crystal  space group  functional  result
Zn3Si2S7  P42/mnm  DFT-r2SCAN  magnetic moment 0.0 μB per atom
TaNiOs2  #123  DFT-r2SCAN  volume 14 Å³ per atom
RbFeScF6  #119  DFT-r2SCAN  calculated band gap 1.1 eV
NaLiGeO3  #4  DFT-r2SCAN  volume 12 Å³ per atom